We ran HSE06 (relaxed in HSE06) on interstitial H in amorphous InGaZnO4 (cooled at 3 K/ps) (mean over samples, Fermi level at the conduction band minimum, against ½H2) (remark: a learned potential made the glass; not checked against measurements) and found that its ΔE_f of the most stable configuration among the sites, q = +1 is -0.92 eV and its formation energy of the charge -1 defect at its most stable site, with only hydrides counted in the -1 state is 0.77 eV.